## Mo2CoNi [Pmm2]
r2SCAN results
ω_p: 4.16 eV
Fermi-surface rms average of v_F: 3.57 ×10⁵ m/s
product of resistivity and mean free path: 11.2 ×10⁻¹⁶ Ω m²
ħω_p,min: 3.59 eV
largest principal value of ω_p: 4.78 eV
ρλ product along the best axis: 9.42 ×10⁻¹⁶ Ω m²

## NiIr [R-3m, no. 166]
r2SCAN results
ω_p: 7.23 eV
Fermi-surface rms average of v_F: 4.90 ×10⁵ m/s
product of resistivity and mean free path: 5.45 ×10⁻¹⁶ Ω m²
ħω_p,min: 5.98 eV
largest principal value of ω_p: 7.78 eV
ρλ product along the best axis: 5.07 ×10⁻¹⁶ Ω m²

## CaMg6Zn6 [P6/mmm, no. 191]
r2SCAN results
ω_p: 5.19 eV
Fermi-surface rms average of v_F: 7.99 ×10⁵ m/s
product of resistivity and mean free path: 15.5 ×10⁻¹⁶ Ω m²
ħω_p,min: 4.88 eV
largest principal value of ω_p: 5.34 eV
ρλ product along the best axis: 15.1 ×10⁻¹⁶ Ω m²

## MgCuAuIn [F-43m, no. 216]
r2SCAN results
ω_p: 8.05 eV
Fermi-surface rms average of v_F: 13.5 ×10⁵ m/s
product of resistivity and mean free path: 10.6 ×10⁻¹⁶ Ω m²

## SrFe4P12 [Im-3]
r2SCAN results
ω_p: 1.34 eV
Fermi-surface rms average of v_F: 1.54 ×10⁵ m/s
product of resistivity and mean free path: 56.3 ×10⁻¹⁶ Ω m²
transport spin polarization P_t: 24 %

## Y3MgCu8 [R3m]
r2SCAN results
ω_p: 3.68 eV
Fermi-surface rms average of v_F: 3.73 ×10⁵ m/s
product of resistivity and mean free path: 14.4 ×10⁻¹⁶ Ω m²
ħω_p,min: 3.32 eV
largest principal value of ω_p: 3.84 eV
ρλ product along the best axis: 13.1 ×10⁻¹⁶ Ω m²

## In2Al [C2/c, no. 15]
r2SCAN results
ω_p: 8.75 eV
Fermi-surface rms average of v_F: 13.1 ×10⁵ m/s
product of resistivity and mean free path: 8.71 ×10⁻¹⁶ Ω m²
ħω_p,min: 8.66 eV
largest principal value of ω_p: 8.87 eV
ρλ product along the best axis: 8.64 ×10⁻¹⁶ Ω m²

## Pa2Ir6B [Fm-3m, no. 225]
r2SCAN results
ω_p: 3.31 eV
Fermi-surface rms average of v_F: 3.64 ×10⁵ m/s
product of resistivity and mean free path: 17.7 ×10⁻¹⁶ Ω m²

## La3RhGa3 [C2/m, no. 12]
r2SCAN results
ω_p: 2.23 eV
Fermi-surface rms average of v_F: 2.60 ×10⁵ m/s
product of resistivity and mean free path: 27.6 ×10⁻¹⁶ Ω m²
ħω_p,min: 2.01 eV
largest principal value of ω_p: 2.53 eV
ρλ product along the best axis: 22.6 ×10⁻¹⁶ Ω m²

## Fe3PdPt6 [P21/m, no. 11]
r2SCAN results
ω_p: 4.27 eV
Fermi-surface rms average of v_F: 4.01 ×10⁵ m/s
product of resistivity and mean free path: 13.7 ×10⁻¹⁶ Ω m²
ħω_p,min: 3.77 eV
largest principal value of ω_p: 4.52 eV
ρλ product along the best axis: 11.0 ×10⁻¹⁶ Ω m²

## HfMnCu4 [F-43m, no. 216]
r2SCAN results
ω_p: 4.41 eV
Fermi-surface rms average of v_F: 3.96 ×10⁵ m/s
product of resistivity and mean free path: 10.6 ×10⁻¹⁶ Ω m²
transport spin polarization P_t: 5 %

## Ba5Al2Ge7 [C2/m, no. 12]
r2SCAN results
ω_p: 1.46 eV
Fermi-surface rms average of v_F: 2.71 ×10⁵ m/s
product of resistivity and mean free path: 67.8 ×10⁻¹⁶ Ω m²
ħω_p,min: 1.29 eV
largest principal value of ω_p: 1.75 eV
ρλ product along the best axis: 52.7 ×10⁻¹⁶ Ω m²

## Ag8BiSe6 [R-3]
r2SCAN results
ω_p: 1.36 eV
Fermi-surface rms average of v_F: 1.52 ×10⁵ m/s
product of resistivity and mean free path: 42.5 ×10⁻¹⁶ Ω m²
ħω_p,min: 1.07 eV
largest principal value of ω_p: 1.49 eV
ρλ product along the best axis: 36.1 ×10⁻¹⁶ Ω m²

## Sc2TaMn5B2 [P4/mbm, no. 127]
r2SCAN results
ω_p: 3.03 eV
Fermi-surface rms average of v_F: 3.11 ×10⁵ m/s
product of resistivity and mean free path: 18.9 ×10⁻¹⁶ Ω m²
ħω_p,min: 1.70 eV
largest principal value of ω_p: 4.67 eV
ρλ product along the best axis: 8.72 ×10⁻¹⁶ Ω m²

## Y3Au2In3 [P-62m]
r2SCAN results
ω_p: 4.10 eV
Fermi-surface rms average of v_F: 5.89 ×10⁵ m/s
product of resistivity and mean free path: 17.7 ×10⁻¹⁶ Ω m²
ħω_p,min: 3.10 eV
largest principal value of ω_p: 5.60 eV
ρλ product along the best axis: 10.1 ×10⁻¹⁶ Ω m²

## Sc2InAl [Pmmm, no. 47]
r2SCAN results
ω_p: 3.32 eV
Fermi-surface rms average of v_F: 4.12 ×10⁵ m/s
product of resistivity and mean free path: 20.3 ×10⁻¹⁶ Ω m²
ħω_p,min: 2.67 eV
largest principal value of ω_p: 3.71 eV
ρλ product along the best axis: 17.5 ×10⁻¹⁶ Ω m²

## Sc2Rh12P7 [P-6]
r2SCAN results
ω_p: 2.20 eV
Fermi-surface rms average of v_F: 2.17 ×10⁵ m/s
product of resistivity and mean free path: 25.1 ×10⁻¹⁶ Ω m²
ħω_p,min: 1.82 eV
largest principal value of ω_p: 2.82 eV
ρλ product along the best axis: 15.2 ×10⁻¹⁶ Ω m²

## Na3Mn2Te4 [C2/c]
r²SCAN+rVV10 results
ω_p: 0.67 eV
Fermi-surface rms average of v_F: 2.45 ×10⁵ m/s
product of resistivity and mean free path: 295 ×10⁻¹⁶ Ω m²
ħω_p,min: 0.15 eV
largest principal value of ω_p: 1.11 eV
ρλ product along the best axis: 110 ×10⁻¹⁶ Ω m²

## CoRuAlGe [F-43m, no. 216]
r2SCAN results
ω_p: 4.06 eV
Fermi-surface rms average of v_F: 5.29 ×10⁵ m/s
product of resistivity and mean free path: 18.4 ×10⁻¹⁶ Ω m²

## Ba2CuSi [Amm2, no. 38]
r2SCAN results
ω_p: 3.06 eV
Fermi-surface rms average of v_F: 4.11 ×10⁵ m/s
product of resistivity and mean free path: 21.9 ×10⁻¹⁶ Ω m²
ħω_p,min: 1.75 eV
largest principal value of ω_p: 4.68 eV
ρλ product along the best axis: 9.55 ×10⁻¹⁶ Ω m²

## MgWPd6 [P4/mmm, no. 123]
r2SCAN results
ω_p: 2.36 eV
Fermi-surface rms average of v_F: 3.20 ×10⁵ m/s
product of resistivity and mean free path: 33.2 ×10⁻¹⁶ Ω m²
ħω_p,min: 1.74 eV
largest principal value of ω_p: 2.62 eV
ρλ product along the best axis: 26.5 ×10⁻¹⁶ Ω m²

## Mn3CoNi12 [P4/mmm, no. 123]
r2SCAN results
ω_p: 5.24 eV
Fermi-surface rms average of v_F: 4.25 ×10⁵ m/s
product of resistivity and mean free path: 10.5 ×10⁻¹⁶ Ω m²
ħω_p,min: 4.87 eV
largest principal value of ω_p: 5.42 eV
ρλ product along the best axis: 9.18 ×10⁻¹⁶ Ω m²

## RbAu5 [P6/mmm, no. 191]
r2SCAN results
ω_p: 5.13 eV
Fermi-surface rms average of v_F: 9.67 ×10⁵ m/s
product of resistivity and mean free path: 19.1 ×10⁻¹⁶ Ω m²
ħω_p,min: 4.58 eV
largest principal value of ω_p: 6.08 eV
ρλ product along the best axis: 14.4 ×10⁻¹⁶ Ω m²

## La3Y2NbN6 [C2/m]
r2SCAN results
ω_p: 4.06 eV
Fermi-surface rms average of v_F: 6.51 ×10⁵ m/s
product of resistivity and mean free path: 20.0 ×10⁻¹⁶ Ω m²
ħω_p,min: 4.01 eV
largest principal value of ω_p: 4.14 eV
ρλ product along the best axis: 19.5 ×10⁻¹⁶ Ω m²

## ScTi2Cu6 [R-3m, no. 166]
r2SCAN results
ω_p: 3.68 eV
Fermi-surface rms average of v_F: 3.21 ×10⁵ m/s
product of resistivity and mean free path: 13.4 ×10⁻¹⁶ Ω m²
ħω_p,min: 3.64 eV
largest principal value of ω_p: 3.77 eV
ρλ product along the best axis: 13.2 ×10⁻¹⁶ Ω m²

## YNpAs2 [P4/mmm, no. 123]
r2SCAN results
ω_p: 1.71 eV
Fermi-surface rms average of v_F: 4.19 ×10⁵ m/s
product of resistivity and mean free path: 74.1 ×10⁻¹⁶ Ω m²
ħω_p,min: 1.66 eV
largest principal value of ω_p: 1.74 eV
ρλ product along the best axis: 69.5 ×10⁻¹⁶ Ω m²

## La6CuSn2 [P-62m, no. 189]
r2SCAN results
ω_p: 2.17 eV
Fermi-surface rms average of v_F: 2.83 ×10⁵ m/s
product of resistivity and mean free path: 31.4 ×10⁻¹⁶ Ω m²
ħω_p,min: 1.81 eV
largest principal value of ω_p: 2.76 eV
ρλ product along the best axis: 20.3 ×10⁻¹⁶ Ω m²

## MgCoNi [Amm2, no. 38]
r2SCAN results
ω_p: 4.76 eV
Fermi-surface rms average of v_F: 4.35 ×10⁵ m/s
product of resistivity and mean free path: 11.2 ×10⁻¹⁶ Ω m²
ħω_p,min: 4.48 eV
largest principal value of ω_p: 4.94 eV
ρλ product along the best axis: 9.79 ×10⁻¹⁶ Ω m²

## Ti4Rh5Zn [P4/mmm, no. 123]
r2SCAN results
ω_p: 4.17 eV
Fermi-surface rms average of v_F: 3.40 ×10⁵ m/s
product of resistivity and mean free path: 10.1 ×10⁻¹⁶ Ω m²
ħω_p,min: 1.50 eV
largest principal value of ω_p: 5.00 eV
ρλ product along the best axis: 7.04 ×10⁻¹⁶ Ω m²

## BaNiCuGa [R3m, no. 160]
r2SCAN results
ω_p: 4.80 eV
Fermi-surface rms average of v_F: 5.17 ×10⁵ m/s
product of resistivity and mean free path: 12.6 ×10⁻¹⁶ Ω m²
ħω_p,min: 2.42 eV
largest principal value of ω_p: 5.63 eV
ρλ product along the best axis: 9.60 ×10⁻¹⁶ Ω m²

## Zr3RhPd2Al3 [P-62m, no. 189]
r2SCAN results
ω_p: 3.35 eV
Fermi-surface rms average of v_F: 3.71 ×10⁵ m/s
product of resistivity and mean free path: 17.1 ×10⁻¹⁶ Ω m²
ħω_p,min: 1.90 eV
largest principal value of ω_p: 5.15 eV
ρλ product along the best axis: 7.59 ×10⁻¹⁶ Ω m²

## SrLaGe [Pnma, no. 62]
r2SCAN results
ω_p: 1.01 eV
Fermi-surface rms average of v_F: 2.41 ×10⁵ m/s
product of resistivity and mean free path: 125 ×10⁻¹⁶ Ω m²
ħω_p,min: 0.82 eV
largest principal value of ω_p: 1.11 eV
ρλ product along the best axis: 106 ×10⁻¹⁶ Ω m²